| Crystal | System | Method | Remark | Result |
|---|---|---|---|---|
| O vacancy with added NH near the a-HfO₂/a-In₂O₃ interface | 5.4 Å into the amorphous HfO2 from interface 1 | HSE06 hybrid DFT | one site in one model; the passivant doesn't stay bonded at the defect; this method missed its lab check | isotropic N-14 hyperfine coupling of the atom with the most spin (charge state +4) 13.3 MHz |
| an O vacancy with added N near the interface of amorphous Al2O3 on bixbyite In2O3(001) | 1.2 Å into the amorphous Al2O3 from interface 1 | HSE06 hybrid DFT | one site in one model; this method missed its lab check | isotropic N-14 hyperfine coupling of the atom with the most spin (charge state +3) 31.4 MHz |
| O vacancy with added NH near the a-Al₂O₃/a-InGaZn₄O₇ interface | 0.1 Å into the amorphous Al2O3 from interface 1 | HSE06 hybrid DFT | one site in one model; the passivant doesn't stay bonded at the defect; this method missed its lab check | isotropic N-14 hyperfine coupling of the atom with the most spin (charge state +1) 21.9 MHz |
| oxygen vacancy with incorporated nitrogen near the interface between amorphous HfO₂ and the amorphous InGa₃Zn₂O₈ beneath it | 2.0 Å into the amorphous HfO2 from interface 1 | HSE06 hybrid DFT | one site in one model; this method missed its lab check | isotropic N-14 hyperfine coupling of the atom with the most spin (charge state +2) 30.0 MHz |